DFT results

reaction in water of the HF$_{2}$⁻ anion with the silicon nitride model compound SiF$_{3}$-NHSi(NH$_{2}$)$_{3}$ to break the Si–N bond, 3 further explicit waters, etchant at 1 mol/L, associative path by B3LYP-D4/C-PCM (remark: this method missed its lab check; another path, with a much lower barrier, may be taken instead; ωB97M-V's Si-N barriers are far below those from measured etch rates) → Gibbs energy change at 25 °C on going from the structure at the foot of the ωB97M-V barrier to the one at its top 42.8 kJ/mol